First-principles data

HSE06 on r²SCAN geometries predicts that an In atom (with a share of the trapped electrons; neighbours O at 2.15, 2.17, 2.17, 2.21 and 2.38 Å; nearest metal Ga at 2.53 Å; 4.04 Å from the defect) at interstitial H (charge -1; as a hydroxyl; nearest metals Ga at 2.4 Å, Ga at 2.4 Å, Zn at 2.5 Å, In at 3.1 Å and In at 3.2 Å) in a-InGaZnO4 (cooling rate 3 K/ps) (remark: such values missed their lab check, which had only other elements; a learned potential made the glass; metals trap two of the electrons, and in HSE06 such forms are almost never as stable as charge +1; includes a lasting rearrangement of the glass; the sign means little, as η is near 1) has a ¹¹⁵In nuclear quadrupole coupling constant (C_Q) of -307 MHz and an asymmetry parameter of the nuclear quadrupole interaction of 0.97.